r2SCAN on HSE06 geometries gives Sb on C's site in C [Fd-3m] (charge 0, spin 1/2, about C3v symmetry, nucleus: C with 4 C at 1.54 to 1.55 Å, 6.13 Å from the atom with the most spin) (remark: the cell is far too small for this state; in a test radical the isotropic part was over 25% off the all-electron value) an isotropic ¹³C hyperfine coupling constant of 37.9 MHz and a dipolar part of the ¹³C hyperfine interaction, (A∥ − A_iso)/2 of 0.02 MHz.
PBEsol ΔSCF on r2SCAN geometries predicts that the Al_Mg-F_O associate in magnesium oxide (MgO) (charge 0, atom: O with 1 Al at 1.92 Å and 5 Mg at 2.14 to 2.24 Å, 1.9 Å from the defect) (remark: such values missed their lab check) has a change in oxygen 1s binding energy from its perfect-crystal value of 0.43 eV.
HSE06 predicts that the Pd_Ga defect in monoclinic gallium(III) oxide (charge -1, spin 1, on the Ga site with 6 O at a mean 2.00 Å, about Cs symmetry, nucleus: O with 3 Ga at 1.84 to 2.03 Å and 1 Pd at 2.17 Å, 2.17 Å from the atom with the most spin, mean of 3 alike) has an a_iso(¹⁷O) of -31.9 MHz, an electron–nuclear dipolar coupling constant T for ¹⁷O (A∥ = A_iso + 2T) of -7.55 MHz, a ¹⁷O NQCC of -2.85 MHz, an EFG asymmetry parameter η of 0.75, a N↑ − N↓ in the atom's Voronoi cell of 0.083 electrons and a spin-up minus spin-down s occupation in the atom's PAW sphere of 0.008 electrons.
rev-vdW-DF2 on r2SCAN+rVV10 geometries predicts that the reaction Mg-O + NH3 → Mg-NH2 + H-O of one molecule with one Mg-O bond in amorphous MgSiO3 (mean over 3 typical bonds) (remark: barely checked against measurements; a learned potential made the glass; probably about 0.2 eV too low, to judge by coupled cluster on molecules; the search is unsure in glasses with a metal; at some sites the attacked bond doesn't fully break; at some sites a higher saddle may lie on the way) has a ΔE‡ (relative to the separated gas molecule and glass) of 2.25 eV.
r²SCAN gives an O atom (bonded to 2 In and 1 Ga; 2.91 Å from the defect) at an O vacancy (charge 0; the missing O was bonded to 1 In and 2 Ga; nearest metals Ga at 1.4 Å, Ga at 1.5 Å, In at 3.3 Å, In at 3.4 Å and Ga at 3.5 Å) in amorphous InGaZnO_x (In/Ga/Zn molar ratio 1/2/1) (remark: not checked against measurements; a learned potential made the glass; includes a lasting rearrangement of the glass; with the core hole its sign may differ) a ΔE_B(O 1s, initial state) with respect to the pristine-film O average of -0.06 eV and a defect-induced initial-state shift in the O 1s binding energy of the same atom of 0.17 eV.
optB88-vdW//rev-vdW-DF2 predicts that *CHCCC → *CCCC + *H on the Al/Ru-terminated RuAl(110) facet (remark: the same calculation in rev-vdW-DF2 missed its lab check) has an activation energy (E_a) relative to the adsorbed reactant state of 0.68 eV.
HSE06 gives the N_P-v_P associate in indium phosphide (InP) (at the global minimum of its migration energy profile) (remark: a rival form or path lies close; the same calculation in r2SCAN missed its lab check) a charge-state -1 relaxation volume, Fermi level pinned to the valence band edge of -48.0 Å^3 and a relaxation volume at charge -1, Fermi level at the bottom of the conduction band of -62.1 Å^3.
B3LYP-D4/C-PCM with 12 explicit outer waters gives the aqueous [Hf(C5H7O2)2(OH)2(H2O)] complex (pentagonal bipyramidal, singlet, ligand bound by 4 carbonyl O; ligand, in any protonation state: acetylacetonate) an average of the Hf–O(C=O) bond lengths of 2.197 Å, an average Hf–O distance to the hydroxo ligands of 2.063 Å, an average hafnium–water bond length of 2.266 Å, a number of hydrogen bonds donated to outer-sphere water molecules of 3 and a number of H-bonds accepted from outer-shell waters of 6.
optB88-vdW//rev-vdW-DF2 predicts that CH3F on the Si-terminated (110) surface of Mo5Si3 (remark: the same calculation in rev-vdW-DF2 missed its lab check on binding energies) has a harmonic free energy of adsorption at 10 Pa and 200 °C of 0.70 eV, a harmonic free energy of adsorption at 10 Pa and 300 °C of 0.89 eV and a harmonic free energy of adsorption at 10 Pa and 400 °C of 1.08 eV.
rev-vdW-DF2 predicts that the band of the Si-O stretch of OH bonded to Si (mixed with the bend of OH bonded to Si; motion of the slab's own bonds; one mode per cell) at the reacting site after the step O-H* + (O)2MoCl3* → (O)3MoCl2* + HCl (earlier: MoCl5 binds at O-H and loses Cl as HCl, then the grafted group loses Cl as HCl to another O-H) on amorphous SiO2 with a surface OH density of 4.1 nm⁻² (simulation cell of 1.5 nm²) (remark: such values missed their lab check in r2SCAN+rVV10; one small patch, and a learned potential made the glass; the product may have lower forms) has a ν̃_harm of 1002 cm^-1.
HSE06 (relaxed in HSE06) + transition-state theory with r2SCAN prefactors predicts that interstitial H in amorphous In-Si oxide (In:Si = 14:1) (152-atom sample no. 5) (remark: a learned potential made the glass; the activation energy is too high, to judge by measurements on In-Ga-Zn oxides) has a log D (base 10, D in cm²/s) for the +1 charge state at 100 °C of -19.4, a log D (base 10, D in cm²/s) for the +1 charge state at 200 °C of -15.6, a log D (base 10, D in cm²/s) for the +1 charge state at 300 °C of -13.2 and a log D (base 10, D in cm²/s) for the +1 charge state at 400 °C of -11.5.
r2SCAN + a Boltzmann size-effect model gives MoCo2B4 [Immm] ((001) single crystal, in-plane transport perpendicular to [100], fully diffuse surface scattering (p = 0)) (remark: not checked against measurements; its bulk resistivity comes from a calculation that missed its lab check) a resistivity of a 5 nm wide square wire at 295 K of 26.1 μΩ-cm, a resistivity of a 10 nm wide square wire at 295 K of 17.5 μΩ-cm and a resistivity of a 20 nm wide square wire at 295 K of 13.1 μΩ-cm.
transition-state theory with Eckart tunneling on PW6B95-D3(BJ)//ωB97X-D3(BJ) predicts that the gas-phase oxidative addition of HI to IrCl(CO)3 to form IrHClI(CO)3 (remark: the same calculation in ωB97M-V missed its lab check on rates; may be far slower at low pressure) has a log10 k at 100 °C (high-pressure limit, k in cm³ molecule⁻¹ s⁻¹) of -18.2, a log10 k at 200 °C (high-pressure limit, k in cm³ molecule⁻¹ s⁻¹) of -17.3, a log10 k at 300 °C (high-pressure limit, k in cm³ molecule⁻¹ s⁻¹) of -16.7 and a log10 k at 400 °C (high-pressure limit, k in cm³ molecule⁻¹ s⁻¹) of -16.2.
HSE06 (relaxed in HSE06) predicts that H interstitial in amorphous In-Ga-Zn-O (In:Ga:Zn = 10:1:1) (177-atom supercell, sample 1, E_F at the CBM, referenced to ½H2) (remark: a learned potential made the glass; the activation energy is too high, to judge by measurements) has an E_f + E_m (lowest formation energy, long-range migration barrier), q = +1 of -0.16 eV.
r²SCAN gives a free-standing (111) slab, 3.03 nm thick, of OsAl [Pm-3m] (35 atomic layers, Al-terminated on both sides, T = 300 K, transport along [10-1], projected onto atomic spheres) a surface-state fraction G_SS/G of the ballistic conductance (states over 75% localised within 5 Å of the surface) of 1 %.
DD-RSH-CAM gives the Cd_Al defect in YAl3N4 [Cm] (chemically ordered alloy, 2a site, 4 N neighbors, mean bond length 1.96 Å) (remark: a lower state may be missing; this method missed its lab check) an ε(0/1+) − E_v of 0.57 eV, a donor ionization energy (0/1+) of 3.69 eV, an acceptor ionization energy (1-/0) of 1.14 eV and an E_c − ε(1-/0) of 3.12 eV.